Within r²SCAN, LaFe$_3$Si$_2$ (#191) (spins ferromagnetic) is found to have a DOS within ~0.4 eV of E$_F$ of 0.865 states/eV per atom, an electron spin polarization in an energy window around E$_F$ of -24.76 % and a maximum site-projected spin moment of 2.206 Bohr magnetons. Within HSE06@PBE, ordered Cd$_{0.5}$Hg$_{0.5}$ClBr (#11) is found to have a calculated E$_g$ of 3.15 eV. Within GGA-PBE, Ti$_4$MoAl$_3$ (#8) (remark: doubtful: the average over energy may be far from the value at the Fermi level itself, and can even change the other way) is found to have a DOS within ~0.2 eV of E$_F$ of 0.805 states/eV per atom. TcMn$_2$Ga$_2$Al$_{10}$ (#8) was studied in GGA-PBE, where its magnetic moment per atom equals 0.10 μ_B/atom.